First-principles data

When cubic Laves phase Al2Y (orientation-averaged, single crystal, diffuse surface scattering (p = 0)) is calculated with r2SCAN + spin-orbit coupling + a Boltzmann size-effect model (remark: not checked against measurements; its bulk resistivity comes from a calculation that missed its lab check), the 295 K resistivity of a 5 nm-thick film is 46.6 μΩ cm, the 295 K resistivity of a 10 nm-thick film is 37.4 μΩ cm, the 295 K resistivity of a 20 nm-thick film is 32.6 μΩ cm and the 295 K resistivity of a 50 nm-thick film is 29.8 μΩ cm.

We ran HISS on N occupying the oxygen site in amorphous 1:2:1 In-Ga-Zn oxide (O site with d(O–Ga) = 1.86 Å and d(O–In) = 2.06, 2.16 Å in the defect-free cell) (remark: a learned potential made the glass; not checked against measurements, and a related check on crystals missed; a single hole may be bound too weakly; one site in one model; may include the glass's own relaxation) and found that its donor ionization energy (+/0) is 1.75 eV, its Ec − ε(0/-) is 0.95 eV, its ε(+/0) − Ev is 1.88 eV and its acceptor ionization energy (0/-) is 2.68 eV.

When interstitial O at the asymmetric 70° grain boundary (10 -6 -4 1)/(8 -6 -2 -9) in hcp Ru (site ranked 11 of 137 from the most stable by a learned potential, 0.99 solute atoms per nm²) is calculated with LAK + Landauer transport (remark: the same calculation in r2SCAN missed its lab check on pure metals' clean boundaries), the RA_doped − RA_clean is 0.072 fΩ m², the resistance-area product is 0.837 fΩ m², the average reflection probability R for electrons incident from the (10 -6 -4 1) grain is 54.2 %, the average reflection probability R for electrons incident from the (8 -6 -2 -9) grain is 59.7 % and the Landauer G/A is 0.6801 ×10¹⁵ S/m².

When the gas-phase dissociative ionization e⁻ + SnCl3(dmae) → SnCl3 + dmae⁺ (rearranged) + 2 e⁻ (dmae: 2-dimethylaminoethoxo) is calculated with ωB97M-V//ωB97X-D3(BJ) (remark: not checked against measurements), the thermodynamic threshold energy at 0 K is 8.57 eV.

When a single gas-phase pair of neutral Be and Cu atoms (projectile: Cu, target: Be at rest, energy: lab frame, scattering: classical, potential: repulsive part, state: lowest found) is calculated with scalar-relativistic r2SCAN (remark: not checked against measurements), the nuclear stopping cross-section εn at an incident energy of 805 eV is 295 eV Å², the nuclear stopping cross-section εn at an incident energy of 2415 eV is 480 eV Å², the nuclear stopping cross-section εn at an incident energy of 8051 eV is 673 eV Å² and the nuclear stopping cross-section εn at an incident energy of 24153 eV is 802 eV Å².

When an O atom (bonded to 2 In, 1 Ga and 1 Zn; 4.00 Å from the defect) at interstitial H (charge +1; as a hydroxyl; nearest metals In at 2.6 Å, In at 2.7 Å, Zn at 2.7 Å, Zn at 2.8 Å and Zn at 3.0 Å) in amorphous phase of In-Ga-Zn-O with 2:1:2 cation stoichiometry is calculated with r2SCAN (remark: such values missed their lab check; a learned potential made the glass; the sign means little, as η is near 1), the C_Q(¹⁷O) is 1.08 MHz and the asymmetry parameter of the nuclear quadrupole interaction is 0.99.

We ran r2SCAN+rVV10 with HSE06 band edges on a C interstitial in hexagonal CdSe (optimal growth conditions for doping, C at 0 eV on a chemical-potential scale where the pure element is 0) (remark: a lower state may be missing; the defect may not keep this charge in a larger cell; an unsure finite-size correction; not checked against measurements) and found that its formation energy at the VBM for charge state +4 is 3.92 eV.

When a freestanding (001)-oriented film of θ-phase Al2O3 (C2/m, 4 cation layers thick) (indexed with a = 11.8 Å, b = 2.9 Å, c = 5.6 Å, no adsorbates) is calculated with r2SCAN+rVV10 (remark: not checked against measurements; it may have no barrier to the lower form; only metastable; the k-mesh can miss a band edge), the electron affinity from the bulk CBM, averaged over both surfaces is 2.12 eV.

We ran r2SCAN+rVV10 on a surface Hf atom (bonded to 6 O, and to O of the adsorbate; 1.1 Å below the adsorbate-free surface's top heavy atom) beside the adsorbed product of the step O-Hf(NEtMe)3* + H2O → O-Hf(NEtMe)2(OH)* + HNEtMe (earlier: Hf(NEtMe)4 binds at O-H and loses NEtMe as HNEtMe) on hydroxylated monoclinic HfO2(001), with 7.6 bridging OH per nm² (coverage 0.95 per nm²) (remark: the product may have lower forms) and found that its Hf-O bond length (min) is 2.01 Å, its maximum Hf–O bond length is 2.31 Å and its interatomic distance of the Hf-O bond (substrate to adsorbate) is 2.26 Å.

When one aluminum atom on an unsupported 1T-SnS2 monolayer with two sulfur vacancies, one on each side, at the closest possible distance is calculated with r2SCAN+rVV10 (remark: this method missed its lab check), the −ΔE_ads at the most stable site, relative to the free atom is 3.67 eV, the ETS (through-sheet penetration, free atom = 0) is -1.92 eV, the energy relative to bulk Al at its deepest site is 0.06 eV, the energy relative to bulk Al at the transition state for passing through is 1.81 eV, the energy relative to an adatom on the pristine sheet at its deepest site is -0.05 eV and the energy at the through-sheet saddle point with respect to an adatom on the defect-free sheet is 1.70 eV.

When an ordered monolayer of the silanetriol C10H7F17O3Si (O-H* + R-Si(OH)3 → O-Si(OH)2R* + H2O, R = 1H,1H,2H,2H-perfluorodecyl) on hydroxylated (0001) surface of α-quartz SiO2 (geminal silanols, 9.7 OH/nm²) (Γ = 3.25 molecules nm⁻², 2/cell) is calculated with rev-vdW-DF2 (remark: not checked against measurements; the silanes aren't cross-linked), the per-molecule reaction energy ΔEr (from the uncoated surface and gaseous reactant, ΔEr < 0 favorable) is -0.78 eV and the area-normalised energy of reaction between the uncoated substrate and the vapour (negative when exothermic) is -2.5 eV/nm².

We ran collision theory for hard spheres 5 Å across on the gas-phase ligand exchange MoOF4 + AlCl3 → MoOClF3 + AlCl2F (remark: not checked against measurements; no saddle was found, and the real rate may be far lower; one step's saddle wasn't found in DFT) and found that its log10 of the upper-bound bimolecular rate constant in cm³/(molecule·s) at 100 °C (high-pressure limit) is -9.6, its log10 of the upper-bound bimolecular rate constant in cm³/(molecule·s) at 200 °C (high-pressure limit) is -9.6, its log10 of the upper-bound bimolecular rate constant in cm³/(molecule·s) at 300 °C (high-pressure limit) is -9.5 and its log10 of the upper-bound bimolecular rate constant in cm³/(molecule·s) at 400 °C (high-pressure limit) is -9.5.